{"formula": "hydroxylated monoclinic HfO2(-111) with 2.3 terminal OH, 2.3 bridging OH and 2.3 H2O per nm²", "case": "reaction O-H* + Sn(NMe2)4 → O-Sn(NMe2)3* + HNMe2 (first ligand exchange), cell cross-section 1.31 nm² parallel to the surface", "xc": "r2SCAN+rVV10", "Bader net atomic charge on the reacting H atom, transition state [e]": 0.57, "Bader net atomic charge on the reacting Sn atom, transition state [e]": 2.24, "Bader net atomic charge on the reacting N atom, transition state [e]": -1.18}
{"formula": "hydroxylated β-Ga2O3(010), with 5.8 terminal OH and 5.8 bridging OH per nm²", "case": "reaction O-H* + In(NMe2)3 → O-In(NMe2)2* + HNMe2 (first ligand exchange), 1.37 nm² cell", "xc": "r2SCAN+rVV10", "Bader net atomic charge on the reacting H atom, transition state [e]": 0.57, "Bader net atomic charge on the reacting In atom, transition state [e]": 1.70, "Bader net atomic charge on the reacting N atom, transition state [e]": -1.18}